With r²SCAN ΔSCF on r²SCAN+rVV10 geometries, we obtain for a surface Co atom (bonded to 9 Co, and to C and O of the adsorbate; 0.1 Å above the adsorbate-free surface's top heavy atom) beside intact adsorbed acetone on bare Co(0001) (coverage 1.19 per nm²) (remark: its calibration, in a metal, may not carry over; about the mean of a spin-split line) a BE(Co 2p3/2) relative to the Fermi edge with single-line experimental calibration of 778.40 eV.